First-principles data

compound  space group  system  functional  remark  ratio of the diffusion coefficient of deuterium to that of hydrogen at 100 °C  ratio of the diffusion coefficient of deuterium to that of hydrogen at 400 °C  ratio of the diffusion coefficient of deuterium to that of hydrogen at 800 °C
RuSi  Pm-3m  H interstitial migration, quantum tunnelling not included  r2SCAN + harmonic transition-state theory  not checked against measurements; rough, as the barrier is comparable to kT; most of the impurity would be trapped at vacancies, so a measured diffusivity would be lower  0.54  0.65  0.69